Task: estimate the DFT (r2SCAN) result for GeSSeSn in #166.
Answer: volume per atom 23.3 A^3/atom